Crystal, Symmetry, Method, Result
Zr₃Hf₂Si₄, P2₁/c, r²SCAN, n(Hf 5d) per atom summed over filled states 3.1; centre of gravity of the occupied Hf 5d states with respect to the Fermi energy -2.02 eV; n(Zr 4d) per atom summed over filled states 3.3; centre of gravity of the occupied Zr 4d states with respect to the Fermi energy -1.98 eV; n(Si 3p) per atom summed over filled states 2.9; centre of gravity of the occupied Si 3p states with respect to the Fermi energy -3.00 eV
PdTlCl₃, Pm-3m, r²SCAN, distance to the convex hull 6 meV atom⁻¹; cohesive energy (E_coh) 2.91 eV atom⁻¹; theoretical density 5.74 g/cc; energy of formation including the spin-orbit interaction -0.860 eV atom⁻¹
Sc2MgCoC, P4/mmm, r²SCAN, mean Bader basin volume V_Bader of Sc 12.6 Å³; mean Bader basin volume V_Bader of Mg 11.2 Å³; mean Bader basin volume V_Bader of Co 23.1 Å³; mean Bader basin volume V_Bader of C 13.8 Å³
Rb2SiTe3O12, R-3m, r²SCAN, "Eg (r2SCAN, no SOC) 1.71 eV"